Computed values

With r2SCAN+rVV10, we obtain for the reaction GeH3SiH3(g) + H* → SiH3* + GeH4(g) (exchange with a surface group; the molecule's Si atom gives one of its own H atoms to the leaving group, and takes the surface's) at a surface Si atom on hydrogen-terminated Si(111) surface (1.15 nm² cell) a silicon-silicon distance at the transition state for the bond the reaction forms of 3.54 Å, a TS bond length of the new Si-H bond of 2.19 Å, a TS bond length of the new H-Ge bond of 1.71 Å, a TS bond length of the scissile Si-Ge bond of 2.82 Å, a transition-state Si-H bond length, shorter of the two bonds broken of 1.52 Å and an interatomic Si-H distance at the TS for the longer of two bonds that break of 1.65 Å.